Compound & Case & Theory & Remark & Passivation reaction energy (negative if exothermic) exchanging atoms with F2 molecules and O2 molecules (Fermi level at mid-gap of monolayer WSe2) [eV] \\
\hline
O dangling bond (backed by two Al) with F in place of the O near the interface of amorphous Al2O3 on monolayer WSe2 & 1.3 angstroms inside the Al₂O₃ (amorphous) from interface 1 & HISS & one site in one model; the defect moves or rebonds away from this site; not checked against measurements & -1.02 \\